Simulation summary

Compound	System	Method	Remark	E$_{B}$(Cu 2p3/2) (E$_{F}$ = 0, calibrated to one experimental line) [eV]	Cu 2p3/2 chemical shift referenced to the substrate's own Cu 2p3/2 line [eV]
bare Cu(110)	surface Cu atom (bonded to 7 Cu, and to Cl and Mo of the adsorbate; 0.1 Å above the adsorbate-free surface's top heavy atom; one of 4 alike) beside the adsorbed product of the step MoCl5 → MoCl4* + Cl*, coverage 0.93 per nm²	RPBE ΔSCF on r²SCAN+rVV10 geometries	its lab check passed, but had no case like this; the product may have lower forms	932.56	-0.25